Calculated properties

When the reaction CBr4(g) → CBr3* + Br* (dissociative adsorption) at the two atoms of one dimer (bare As and bare As) on clean GaAs(001)-β2(2×4) (the dimer is a top one, 2.55 nm² cell) is calculated with r2SCAN+rVV10 (remark: not checked against measurements), the product energy referenced to the separated reactants is -1.18 eV.
We ran r2SCAN+rVV10 on the band of the Si-O stretch of OH bonded to Si (mixed with the bend of OH bonded to Si; motion of the slab's own bonds; the lower in wavenumber of 2 such; one mode per cell) at the reacting site after the step Hf-O-H* + SiMe3(NMe2) → Hf-O-SiMe3* + HNMe2 (earlier: HfCl4 binds at O-H and loses Cl as HCl, then H2O replaces the grafted group's Cl with OH, releasing HCl (three times)) on α-cristobalite SiO2(101) with 4.9 single silanols per nm² (1.6 nm² cell) (remark: the product may have lower forms) and found that its average length of the bonds undergoing the stretching vibration is 1.628 Å, its Cartesian force constant of the bonded pair projected onto the bond axis is 26.5 eV/Å² and its participation of the named motion in the band is 45 %.
We ran LC-ωPBE-D3(BJ)/SMD//B3LYP-D4 on Si–O bond cleavage by aqueous H₂F₃⁻ in the low-k organosilicate cluster model Si(CH₃)(OH)₂-OSi(OH)₃ (3 further explicit waters, etchant at 1 mol/L, associative path) (remark: this method missed its lab check; in ωB97M-V/SMD it lies below a neighboring minimum, so is no barrier from that side) and found that its free energy of the hydrogen-transfer transition state TS2 with respect to the isolated reactants at 25 °C is 54.7 kJ/mol.
We ran r2SCAN molecular dynamics on the recoil ejection of HfCl from the surface of OH-covered amorphous HfO₂ (6.7 nm⁻²) whose OH was then replaced by Cl at 5.0 nm⁻² (kick along the outward normal to the group HfCl as a whole, which has 3 Hf-O and 2 Hf-Cl bonds to the surface and whose Hf lies 2.36 Å below the highest atom, 1.19 nm² cell at 0 K, one trajectory after a recoil of 13.25 eV) (remark: may be off, as the trajectory didn't conserve energy well; a learned potential made the glass) and found that its increase in potential energy at t = 14.8 fs is 1.37 eV, its increase in potential energy at t = 32.8 fs is 3.95 eV, its increase in potential energy at t = 52.3 fs is 6.02 eV, its increase in potential energy at t = 79.23 fs is 7.28 eV, its increase in potential energy at t = 115.23 fs is 9.34 eV and its increase in potential energy at t = 154.23 fs is 9.77 eV.
When tetragonal SrTiO₃(001) (SrO termination), clean at the outset, carrying 5.0 adsorbed HCl per nm² (1.21 nm² cell) is calculated with r2SCAN+rVV10 (remark: a rebuilt layer, which a real surface needn't reach), the vacuum-referenced VBM of the slab's upper half is -6.48 eV and the lowest unoccupied eigenvalue of the upper half of the slab, aligned to the vacuum level is -4.01 eV.
When an In atom (bonded to 5 O and 1 H; to 6 O without the defect; 1.97 Å from the defect) at interstitial H (charge -1; as H on metal; nearest metals In at 1.9 Å, In at 2.0 Å, Ga at 3.2 Å, Ga at 3.2 Å and In at 3.5 Å) in amorphous In-Ga oxide (In:Ga = 1:2) is calculated with DFT-r2SCAN (remark: not checked against measurements; a learned potential made the glass; usually not the lowest form at this charge; includes a lasting rearrangement of the glass; without the cell's charged background, about 0.2 eV higher per unit of positive charge; with the core hole its sign may differ), the initial-state In 1s core-level binding energy shift relative to the In average in the defect-free film is 0.29 eV and the initial-state indium 1s core-electron binding energy minus that of the same atom without the defect is 0.22 eV.
When a C atom (bonded to H and 2 C; C-C 1.41 Å; one of 4 alike) of intact adsorbed aniline on AlN(0001), with three F for every four top Al atoms (coverage 1.00 per nm²) is calculated with r2SCAN ΔSCF on r2SCAN+rVV10 geometries (remark: its lab check passed, but had no case like this; the slab has an unscreened polarization field; the slab's own field lowers the top's lines by roughly 0.55 eV against the substrate's; a bond of the surface opens), the C 1s binding energy (referenced to the vacuum level of the adsorbate-free surface, calibrated to one measured line) is 291.20 eV.
We ran DFT-HSE06 on an interstitial silicon atom (Siᵢ) in ordered Ga₀.₂₅Al₀.₇₅P (P4̄3m) (an ordered alloy, with the pure elements as reservoirs) (remark: a lower state may be missing; not checked against measurements) and found that its energy of defect formation with the Fermi level at the gap centre is 4.08 eV, its defect charge state q (E_F at midgap) is 2 e, its formation energy (charge +2, Fermi level at VBM) is 1.78 eV, its formation energy (charge +1, Fermi level at VBM) is 3.02 eV, its formation energy (charge 0, Fermi level at VBM) is 4.27 eV and its formation energy (charge -1, Fermi level at VBM) is 6.52 eV.
When v_{Zn}-mediated Be_{Zn} diffusion in wurtzite zinc(II) oxide (path: the lowest for long-range travel, charge -2) is calculated with DFT-PBEsol (remark: a rival form or path lies close; not checked against measurements), the activation volume for migration (positive when the barrier increases with pressure) is 7.0 Å³, the biaxial strain sensitivity of the activation energy for migration, (001) plane, tension positive is -85 meV/%, the (∂E_m/∂ε)_min over orientations, uniaxial stress along [100], tension positive is -39 meV/% and the maximum strain derivative of the migration barrier over orientations, uniaxial stress along [100] (tensile strain positive) is -14 meV/%.
We ran DFT-r2SCAN on carbon on the silicon site next to a carbon interstitial (C_{Si}–Cᵢ) in 4H-silicon carbide (in its lowest form at each charge) (remark: not checked against measurements) and found that its (+/2+) CTL above the VBM is 0.72 eV, its dε(+2/+1)/dP, referenced to the VBM is 1 meV/GPa and its ∂(E_CBM − ε(+2/+1))/∂P is 2 meV/GPa.
We ran r2SCAN on HSE06 geometries on a magnesium dopant on a zirconium site next to a tantalum dopant on a zirconium site (Mg_{Zr}–Ta_{Zr}) in monoclinic zirconium dioxide (charge 0, spin 1/2, about C1 symmetry, nucleus: O with 3 Zr at 2.03 to 2.18 Å, 2.92 Å from the atom with the most spin) (remark: this charge is never the stable one; in a test radical the isotropic part was over 25% off the all-electron value) and found that its Fermi contact hyperfine coupling a_iso of ¹⁷O is -5.49 MHz and its ¹⁷O anisotropic hfi parameter (A∥ − a)/2 is -5.65 MHz.
When the etch reaction SnO2(s) + 4 Htfac(g) → Sn(tfac)4(g) + 2 H2O(g) (tfac = trifluoroacetylacetonate) of SnO₂ in its bulk form (P42/mnm) is calculated with ωB97M-V//r2SCAN+rVV10 (remark: only r2SCAN+rVV10 has a lab check's verdict), the ΔE_overall per atom removed is 0.69 eV.
When AlN:Zn,Hf (16.7 and 16.7 cat%, respectively), layered hexagonal structure with the layers fixed flat (clamped to the wurtzite phase's (0001) plane at +2% biaxial strain, one quasi-random Al32Zn8Hf8N48 cell) is calculated with DFT-PBEsol (remark: not checked against measurements), the relative energy with respect to the wurtzite film is 169.7 meV per formula unit.
We ran DD-r2SCAN on W on Hf's site next to Y on Hf's site in HfZrO4 (Pc) (an ordered alloy, in its lowest form at each charge) (remark: the supercell may bias an open shell's anisotropy; not checked against measurements) and found that its lowest eigenvalue of the elastic dipole tensor in charge state 0 (positive for lattice expansion) is 1.3 eV, its middle principal value of the elastic dipole tensor P_ij at q = 0 (positive = expands the crystal) is 4.2 eV and its largest eigenvalue of the defect force-dipole tensor at charge 0 (positive when the defect expands the lattice) is 5.9 eV.
We ran DFT-HSE06 on N on Si's site next to S on Si's site in diamond cubic Si (Fd-3m) (charge 0, spin 1/2, about C3v symmetry, nucleus: S with 3 Si at 2.31 Å, part of the defect, 2.31 Å from the atom with the most spin) (remark: the cell is far too small for this state; sensitive to the k-mesh) and found that its quadrupole coupling constant (QCC) eQV_zz/h for sulfur-33 is 25.7 MHz, its EFG asymmetry parameter η is 0.00, its atomic spin population (Voronoi partitioning) is 0.028 electrons, its local s-channel spin population (PAW-sphere projection) is 0.024 electrons, its p-projected spin magnetization within the atom's PAW sphere is -0.006 electrons and its N_d↑ − N_d↓ in the atom's PAW sphere is 0.002 electrons.
When the reaction [Fe(NH₂OH)(H₂O)₅]²⁺ + NH₂OH ⇌ [Fe(NH₂OH)₂(H₂O)₄]²⁺ + H₂O in aqueous solution (ligand, in any protonation state: hydroxylamine) is calculated with r2SCAN-D4/SMD//B3LYP-D4 with 12 explicit outer waters (remark: the same calculation in ωB97M-V/SMD missed its lab check; the method's mean absolute error on like measurements is 2.9 log units), the common logarithm of the equilibrium binding constant at 25 °C is 1.4.
We ran binary-encounter-Bethe (BEB) theory on G0W0 levels//ωB97X-D3(BJ) on gaseous MgCp2(NH3) (name: amminebis(cyclopentadienyl)magnesium) (remark: not checked against measurements) and found that its electron-impact TICS at 50 eV is 30.6 Å², its electron-impact TICS at 70 eV is 31.7 Å², its electron-impact TICS at 100 eV is 30.3 Å², its electron-impact TICS at 200 eV is 23.5 Å², its electron-impact TICS at 500 eV is 13.5 Å² and its electron-impact TICS at 1000 eV is 8.15 Å².
When palladium monosilicide (Pnma) (MnP-type structure, axes b < a < c, in tension along [010], other stresses relaxed) is calculated with DFT-r2SCAN (remark: past the first instability in r2SCAN), the true axial stress σ_t under 15% tensile strain is 14.0 GPa, the true axial stress σ_t under 17.5% tensile strain is 15.0 GPa, the true axial stress σ_t under 20% tensile strain is 15.2 GPa, the true axial stress σ_t under 21.2% tensile strain is 15.0 GPa and the true axial stress σ_t under 22.5% tensile strain is 14.1 GPa.
When a gallium dopant on an aluminum site next to a missing oxygen atom (Ga_{Al}–v_{O}) in theta-aluminum oxide (C2/m) (charge +1, spin 1/2, on the Al site with 4 O at a mean 1.77 Å and the O site with 3 Al at a mean 1.83 Å, about Cs symmetry) is calculated with DD-PBE0 on HSE06 geometries (remark: this charge is never the stable one), the total spin population on the Al atoms is 0.17 electrons, the total spin population on the Ga atoms is 0.49 electrons and the total spin population on the O atoms is 0.34 electrons.
We ran DFT-r2SCAN on an In atom (bonded to 5 O; 2.44 Å from the defect) at an O vacancy (charge +2; the missing O was bonded to 3 In; nearest metals In at 2.2 Å, In at 2.3 Å, In at 2.4 Å, Ga at 3.6 Å and Ga at 3.8 Å) in amorphous In-Ga oxide (In:Ga = 3:1) (remark: such values missed their lab check, which had only other elements; a learned potential made the glass; includes a lasting rearrangement of the glass) and found that its ¹¹⁵In NQCC (C_Q) is 288 MHz and its EFG asymmetry parameter η is 0.22.
We ran DFT-HSE06 on a Si vacancy near the interface of nitrided SiO2 on Si0.75Ge0.25(110) strained to Si (2.7 Å into the Si0.75Ge0.25 from interface 1, at a site bonded to 2 Ge + 2 Si, Fermi level at the VBM of Si0.75Ge0.25, against Si) (remark: one site in one model; not checked against measurements) and found that its defect formation energy in charge state -1 is 3.65 eV and its defect formation energy in charge state -2 is 4.56 eV.
We ran rev-vdW-DF2 on the Rh(CH₂CHCH₂)(CO)/RhAl(110) adsorption system (Al/Rh-terminated, 4.0 Al(CH₃)/nm² preadsorbed) (1.01 nm² cell) and found that its shortest adsorbate-to-substrate Rh–Al bond distance is 2.46 Å, its shortest Rh-Rh bond length at the adsorbate/surface interface is 2.73 Å, its shortest adsorbate-to-substrate C–Rh bond distance is 2.05 Å, its longest Rh-C bond length in the adsorbate is 2.25 Å, its length of the longest C-C bond within the adsorbed species is 1.42 Å and its C–O bond length in the adsorbate is 1.19 Å.
When an ordered alloy with palladium at a site fraction x = 1/16 on the molybdenum sublattice of molybdenum (Im3̄m) (neutral Mo15Pd cell of symmetry Pm-3m, in tension along [100], other stresses relaxed) is calculated with DFT-r2SCAN, the bond length d of the most stretched Mo–Mo pair at a tensile strain of 0% is 3.194 Å, the bond length d of the most stretched Mo–Mo pair at a tensile strain of 1% is 3.231 Å, the bond length d of the most stretched Mo–Mo pair at a tensile strain of 2.5% is 3.286 Å, the bond length d of the most stretched Mo–Mo pair at a tensile strain of 5% is 3.378 Å, the bond length d of the most stretched Mo–Mo pair at a tensile strain of 7.5% is 3.472 Å and the bond length d of the most stretched Mo–Mo pair at a tensile strain of 10% is 3.567 Å.
We ran harmonic transition-state theory on optB88-vdW//rev-vdW-DF2 on the reaction IrCp(CO)2* → IrCp(CO)* + CO* on Ir(111) precovered with 1.2 (Cp) per nm² (1.61 nm² cell) (remark: the same calculation in rev-vdW-DF2 missed its lab check on clean surfaces' barriers; may be too fast, as any rise to the separated fragments isn't counted) and found that its log10 of the reactive sticking probability at 300 °C, assuming no blocking by the layer is 0.0.
We ran HSE06 on r2SCAN geometries on Zn2SnO4 (P4122) with Ce on 25% of the Sn sites (3.1×10²¹ cm⁻³) (periodic array of neutral dopants, at the undoped r2SCAN lattice, no spin-orbit coupling) (remark: not checked against measurements) and found that its ΔE_VBM (doped minus undoped, host cores aligned) is 0.006 eV, its spectral weight retained by the valence band edge is 93 %, its Ce share of the VB edge is 0.8 %, its change in CBM energy due to doping, with the host atom cores as reference is 0.326 eV, its CBM spectral weight is 80 % and its Ce contribution to the conduction band minimum is 3.4 %.
When 4H-SiC (P63mc) with a substitutional O concentration of 1.3×10²¹/cm³ (2.78% of Si lattice sites) (periodic array of neutral dopants, site beside 4 C (hexagonal), at the undoped r2SCAN lattice, site symmetry m, no spin-orbit coupling) is calculated with LAK on r2SCAN geometries (remark: not checked against measurements; another form is close in energy, and other methods may prefer it), the computed band-centre energy of the second-lowest minority-spin gap-state band, referenced to the VBM is 2.81 eV, the computed onset of the second-lowest minority-spin impurity band within the bandgap above E_VBM is 2.53 eV, the computed top edge of the second-lowest spin-minority impurity band in the band gap relative to the valence band maximum is 3.15 eV, the electron occupancy of the next-to-lowest minority-spin impurity band in the gap is 0.0 %, the O site projection of the second-lowest impurity band in the minority-spin gap is 10 % and the fraction of the second-lowest minority-spin in-gap impurity band localized on the neighbors of O is 51 %.
When an O vacancy with added F near the interface of monoclinic HfO₂(001) on amorphous SiO₂ (0.5 Å into the monoclinic HfO2 from interface 2) is calculated with TASK (remark: one site in one model; shallow levels aren't counted; includes a wider rearrangement of the stack), the stable charge state with the Fermi level at the VBM of monoclinic HfO₂ is 1 e and the q_stable (E_F at CBM of m-HfO₂) is -2 e.
We ran RPBE on rescaled r2SCAN geometries on a free-standing wire, 1.07 nm across and running along [110], of zirconium mononitride (Fm3̄m) (24 atoms per repeat, as Zr12N12) and found that its density of states at the Fermi level is 0.353 states/(eV atom).
When F on S's site next to N on S's site in 2H-MoS2 (P63/mmc) (2H polytype, at the measured lattice, charge -1, Cs symmetry) is calculated with RPBE, the mean N–Mo distance (defect N to 3 Mo neighbours) is 1.984 Å and the mean F–Mo distance (defect F to 2 Mo neighbours) is 2.220 Å.
We ran PBEsol on HSE06 geometries on indium at a substitutional site next to the vacancy (In_{Ge}–v_{Ge}) in diamond-cubic germanium (Fd3̄m) (at the measured lattice, charge 0, spin 1/2, about C2h symmetry, nucleus: In with 6 Ge at 2.87 to 2.90 Å, part of the defect, 2.87 Å from the atom with the most spin) (remark: probably depends on the cell's size; sensitive to the k-mesh) and found that its atomic spin population (Voronoi partitioning) is 0.009 electrons.
When the step from cyclo[CCH₂CH₂CHCHCH₂CHCH]* and O* (initial state) to cyclo[CCH₂CH₂CHCCH₂CHCH]* and OH* (final state) on the Rh(100) facet is calculated with harmonic transition-state theory on rev-vdW-DF2 (remark: this method missed its lab check on barriers), the common logarithm of the rate constant of the forward reaction in s⁻¹ per site, at 200 °C and unit coverages is 1.4, the common logarithm of the rate constant of the forward reaction in s⁻¹ per site, at 300 °C and unit coverages is 3.4, the common logarithm of the rate constant of the forward reaction in s⁻¹ per site, at 400 °C and unit coverages is 4.9 and the lg(k_rev/s⁻¹) at 300 °C, site-normalised, unit coverages is 1.4.
When an H atom (neighbours Zn at 1.68 Å (which has 3 O), Zn at 1.68 Å (3 O); nearest O at 2.87 and 2.94 Å) at an O vacancy holding one H (charge 0; as H on metal; the missing O was bonded to 1 In and 2 Zn; nearest metals Zn at 1.6 Å, Zn at 2.0 Å, In at 2.1 Å, Zn at 3.8 Å and In at 4.0 Å) in low-density a-InGaZnO₄ (ρ = 5.24 g/cm³) is calculated with HSE06 on r2SCAN geometries (remark: not checked against measurements; a learned potential made the glass; it may ionize in a larger cell; this form is never the stable one in HSE06), the ¹H isotropic hyperfine parameter a is 99 MHz, the principal hyperfine parameter A_ii of ¹H (smallest in magnitude) is 93.0 MHz, the intermediate-magnitude principal value of the ¹H hyperfine tensor is 94.0 MHz and the principal hyperfine parameter A_ii of ¹H (largest in magnitude) is 109 MHz.